First-principles data

## Ba3O9Ti2Zr in P-3m1, No. 164, under +1.5% shear between [0001] and [1-100]
GGA-PBEsol results
calculated minimum direct energy gap: 2.255 eV

## Al2B4N5P in Amm2
PET-MAD-S 1.6+D3(BJ) (machine-learned potential) results
remark: without LO-TO splitting
maximum zone-center phonon frequency (no LO-TO splitting): 1689 1/cm